Calculated properties

MgTiZn2 (100) surface in P4/mmm, no. 123, terminated by TiZn over MgZn and, on the other side, terminated by MgZn over TiZn by DFT (r2SCAN) → surface energy γ̄ (mean of top and bottom surfaces) 1.47 J/m^2, average of the principal surface stresses (mean of both faces, tension positive) 1.4 N/m